Simulation summary

formula	space group	theory	result
C12H17OP	P21, #4	r2SCAN+rVV10	second-order elastic constant C46 2.3 GPa
La2ScPd4Si3	P-4m2	DFT-r2SCAN	second-order elastic constant C11 157 GPa; second-order elastic constant C12 86.1 GPa; second-order elastic constant C13 103 GPa; second-order elastic constant C33 136 GPa; second-order elastic constant C44 43.7 GPa; second-order elastic constant C66 34.7 GPa